Simulation summary

Boron-site beryllium adjacent to boron-site silicon in h-BN (at the measured lattice, charge +1, spin 1/2, about C1 symmetry, nucleus: N with 3 B at 1.43 to 1.46 Å, 2.44 Å from the atom with the most spin) was studied in r2SCAN on HSE06 geometries, where its quadrupolar coupling constant CQ for nitrogen-14 equals -0.58 MHz and its spin density integrated over the atom's Voronoi cell equals 0.050 electrons.
Ruthenium-site lithium in tetragonal Ru2Al3 (space group I4/mmm, #139) was studied in optB86b-vdW on r2SCAN geometries (remark: not checked against measurements), where its solution energy of Li relative to bulk Li and bulk Ru equals 1.41 eV.
Within HSE06, wurtzite Zn0.67Mg0.33O with scandium substituted on 8.33% of cation sites and a compensating cation-vacancy concentration of 4.17% of cation sites (cell and ions relaxed to zero stress, one Zn26Mg16Sc4O48 SQS cell, single ferroelectric domain) (remark: the same calculation in r2SCAN+rVV10 missed its lab check; functionals disagree widely) is found to have a thin-film piezoelectric coefficient d33,f along c, substrate-clamped of 14.69 pm/V.
Interstitial fluorine in Si (defect charge of -1) was studied in r2SCAN + T-matrix (remark: not checked against measurements), where its lowest-lying phonon scattering resonance frequency, phase-shift derived, sharp or broad equals 2.9 THz.
gaseous Rh(O)H2 (name: dihydridooxorhodium) was studied in G0W0@ωB97X-D3(BJ)//ωB97X-D3(BJ) (remark: not checked against measurements), where its binding energy of occupied level 1, counted from the highest, with levels of like energy grouped equals 9.2 eV, its binding energy of occupied level 2, counted from the highest, with levels of like energy grouped equals 9.7 eV, its binding energy of occupied level 3, counted from the highest, with levels of like energy grouped equals 9.9 eV, its binding energy of occupied level 4, counted from the highest, with levels of like energy grouped equals 10.8 eV, its binding energy of occupied level 5, counted from the highest, with levels of like energy grouped equals 11.2 eV and its binding energy of occupied level 6, counted from the highest, with levels of like energy grouped equals 12.1 eV.
wurtzite-type ZnO with sodium substituted on 25% and boron on 25% of the cation sites (cell and ions relaxed to zero stress, single Zn24Na12B12O48 SQS cell) was studied in LDA (remark: not checked against measurements), where its basal-plane static dielectric constant at fixed strain equals 9.19 and its static dielectric constant along c at fixed strain equals 8.25.
Sn on Hf's site next to interstitial Li in monoclinic HfO2 (space group P21/c) (in its lowest form at each charge) was studied in r²SCAN (remark: not checked against measurements), where its relaxation volume at charge +1, Fermi level at the top of the valence band equals 3.6 Å3, its Ω_rel for q = +1 with EF at the conduction-band minimum equals 4.5 Å3, its ∂E^f/∂ε_biax, (001) plane, tensile ε > 0, q = +1, EF = VBM equals -2 meV/% and its strain coefficient of the formation energy for uniaxial stress along [100], tension positive, charge state q = +1, EF = VBM equals -6 meV/%.
The reaction O(surface) + 2 HF(g) → 2 F(surface) + H2O(g) on restructured clean m-ZrO2(001) after substituting 2 F for each of 8.4 O atoms per nm² (1.07 nm² surface cell) was studied in rev-vdW-DF2//r2SCAN+rVV10 (remark: not checked against measurements; a rebuilt layer, which a real surface needn't reach), where its mean ΔE_rxn from zero up to this coverage equals -1.85 eV and its average reaction energy from 5.6 per nm² to this coverage equals -1.26 eV.